DFT results

orthorhombic Ta3B4 (space group Immm), substitutional calcium on the tantalum site (CaTa) (7-fold site), 1 of 15 replaced by BEEF-vdW -> density of states within about 0.4 eV of the Fermi level 0.229 states/eV per atom